DFT results

Compound, Space group, System, Functional, Remark, Calculated energy band gap [eV], expt.
ZrSi4C5, P3m1, on the lattice of TiSi4C5, DFT (PBEsol), -, 1.0, -
Hf2CdZnMg2O8, No. 44, on the lattice of Mg2ZnCdPt2O8, PBE0, -, 5.7, -
AlSbO4, No. 4, -, hybrid DFT (HSE06), -, 4.9, -
Ga7Sb5As2, No. 160, at 4 GPa, vdW-DF3-opt2, -, 0.0, -
Mg3Hg4Se2Te5, No. 160, -, hybrid DFT (HSE06), -, 0.3, -
ZnMg2O3, No. 71, at 4 GPa, TASK, -, 4.9, -
TaWSe2Te2, P3m1, -, hybrid DFT (HSE06), -, 0.0, -
BiLi2NaBr6, No. 146, -, DFT (PBEsol), -, 3.2, -
ZnCuPtSr, No. 160, +2.4% uniaxial strain along [1-100], r²SCAN+SOC, -, 0.0, -
RbBrCl2, P63/mmc, -, DFT (PBEsol), -, 2.5, -
Al2GaYN4, No. 8, on the lattice of ScGaAl2N4, DFT (PBEsol), -, 2.4, -
GaHg2AuS4, No. 121, -, BLYP, -, 0.0, -
PdTe3Se2, No. 10, -, hybrid DFT (HSE06), -, 0.0, -
half-Heusler PtHfGe, -, +1.6% biaxial strain in the (111) plane, DFT (r2SCAN), -, 1.1, -
ZnMg3O4, No. 187, +3% uniaxial strain along [11-20], hybrid DFT (HSE06), -, 4.1, -
Ca5STe4, I-4m2, -, hybrid DFT (HSE06), -, 3.5, -
Pd2Cl5F3, No. 8, -, GW (G0W0@r²SCAN), doubtful, 1.3, -
SrO, P63/mmc, -, HSEsol, -, 4.4, SrO (Fm-3m): band gap = 5.8 eV
In4NPAs2, No. 156, "+3% biaxial strain in the (10-10) plane, other dimensions held", r²SCAN+SOC, -, 0.0, -
MgCdTe2, I-42d, -, hybrid DFT (HSE06), -, 2.4, -
Al2Mg2S3Te2, No. 164, -, LDA (VWN), -, 2.1, -
Ca4PCl5, No. 12, +1% uniaxial strain along [100], SCAN+rVV10, -, 2.2, -
K3InBr4, I4/mmm, -, MN15-L, -, 2.5, -
NiMoAl2, No. 65, -, hybrid DFT (HSE06), -, 0.0, -